Simulation summary

antifluorite Mg₂Ge (Fm3̄m, no. 225), -1% uniaxial strain along [001]
functional: HSE06+BSE
median of the energy distribution of optical transitions: 2.845 eV

SrB₂PtO₆ (R3̄, no. 148)
functional: LAK
median of the energy distribution of optical transitions: 7.760 eV

LuSc₃In₂F₁₄ (Imm2, no. 44)
functional: r2SCAN
median of the energy distribution of optical transitions: 8.966 eV

AgCuIn2Te4 (I-42m)
functional: r2SCAN
median of the energy distribution of optical transitions: 3.158 eV

MgGa₂Te₄ (Fmm2, no. 42)
functional: HLE16
median of the energy distribution of optical transitions: 4.635 eV

Ca₂Ga₂O₅ (Ima2, no. 46), -2.4% uniaxial strain along [010]
functional: PBEsol
median of the energy distribution of optical transitions: 8.783 eV
elastic strain energy: 3.837 meV atom⁻¹
σ (uniaxial, tension positive): -4.067 GPa

zinc-blende MgSe, -3% biaxial strain in the (001) plane
functional: PBEsol
median of the energy distribution of optical transitions: 5.965 eV
elastic strain energy: 6.875 meV atom⁻¹
mean in-plane stress (negative in compression): -1.404 GPa

MgInF₅ (Immm, no. 71)
functional: PBEsol
median of the energy distribution of optical transitions: 12.13 eV

Mg4SSe2Te (C2)
functional: PBEsol
median of the energy distribution of optical transitions: 5.730 eV
energy difference ΔE with respect to the I4̄2m ordered configuration: 5.471 meV atom⁻¹

Ba₂Sc₂O₅ (P2₁/c, no. 14)
functional: r2SCAN
median of the energy distribution of optical transitions: 8.348 eV

CsInBiH (P3m1, no. 156), +2% biaxial strain in the (0001) plane
functional: HSE06
median of the energy distribution of optical transitions: 3.098 eV
elastic strain energy: 4.335 meV atom⁻¹
mean in-plane stress (negative in compression): 1.079 GPa

MgNb₂O₅ (Cmcm, no. 63)
functional: r2SCAN
median of the energy distribution of optical transitions: 2.239 eV

LaAlSe₂ (Cm, no. 8), at 1.5 GPa
functional: G0W0+BSE
median of the energy distribution of optical transitions: 3.505 eV

anatase TiO₂ (I4₁/amd, no. 141), -0.5% uniaxial strain along [100]
functional: LAK
median of the energy distribution of optical transitions: 5.979 eV
elastic strain energy: 0.293 meV atom⁻¹
σ (uniaxial, tension positive): -1.526 GPa

SrO2 (Pnma), +1.6% biaxial strain in the (001) plane
functional: TASK
median of the energy distribution of optical transitions: 11.81 eV

ScHSSe (Cmc2₁, no. 36), +2% biaxial strain in the (010) plane
functional: r2SCAN+D3(BJ)
median of the energy distribution of optical transitions: 5.178 eV
elastic strain energy: 5.682 meV atom⁻¹
mean in-plane stress (negative in compression): 2.109 GPa

Bi2SeO6 (Cmce), on the lattice of Bi2TeO6
functional: r2SCAN
median of the energy distribution of optical transitions: 6.000 eV

Ga₅H₉ (I4mm, no. 107), at 2 GPa
functional: G0W0+BSE
median of the energy distribution of optical transitions: 5.319 eV

InBiSb₂S₃Te₃ (Pm, no. 6)
functional: HSE06+BSE
median of the energy distribution of optical transitions: 2.409 eV

NiAs-type BaO (P63/mmc), on the lattice of RaO
functional: HSE06+BSE
median of the energy distribution of optical transitions: 6.442 eV

SrBi₂O₆ (P3̄1m, no. 162), +1% uniaxial strain along [11-20]
functional: mBJ
median of the energy distribution of optical transitions: 7.908 eV

zircon ScVO₄, -3.6% uniaxial strain along [001], other dimensions held
functional: PBEsol
median of the energy distribution of optical transitions: 6.496 eV
elastic strain energy: 16.93 meV atom⁻¹
σ (uniaxial, tension positive): -13.10 GPa

stannite Cu₂ZnGeS₄ (I4̄2m, no. 121)
functional: BLYP
median of the energy distribution of optical transitions: 4.499 eV

SnTe (F4̄3m, no. 216)
functional: OFR2
median of the energy distribution of optical transitions: 2.605 eV

Bi₂AlS₄I (C2/m, no. 12), +2% biaxial strain in the (001) plane
functional: r2SCAN
median of the energy distribution of optical transitions: 4.232 eV
elastic strain energy: 5.081 meV atom⁻¹
mean in-plane stress (negative in compression): 1.552 GPa

AgInS₂O₈ (C2/m, no. 12)
functional: PBEsol
median of the energy distribution of optical transitions: 10.11 eV

Ag₂MgSiO₄ (I4̄, no. 82)
functional: r2SCAN
median of the energy distribution of optical transitions: 8.387 eV

B₅H₉ (I4mm, no. 107)
functional: r2SCAN+D3(BJ)
median of the energy distribution of optical transitions: 10.12 eV

B₂Al₃InN₆ (P1, no. 1)
functional: PBEsol
median of the energy distribution of optical transitions: 8.110 eV

AgScF₄ (P4/mmm, no. 123)
functional: r2SCAN
median of the energy distribution of optical transitions: 9.778 eV

InAl₅SbAs₅ (P3m1, no. 156), at 4 GPa
functional: LAK
median of the energy distribution of optical transitions: 4.885 eV

Li₄CdN₂ (C2/m, no. 12), +2.4% biaxial strain in the (0001) plane
functional: HSE06+BSE
median of the energy distribution of optical transitions: 4.213 eV